At the r²SCAN level, Si_As at the Ga core of the 90° Shockley partial dislocation in GaAs [F-43m] (Burgers vector 1/6⟨112⟩, line along ⟨110⟩, glide plane (111), core structure: glide set, with the double-period reconstruction, one defect per 16.0 Å of line) shows a nearest-neighbour distance of Si in the bulk, charge state -1 of 2.37 Å and a Lowdin charge of Si, bulk defect in charge state -1 of -0.07 e.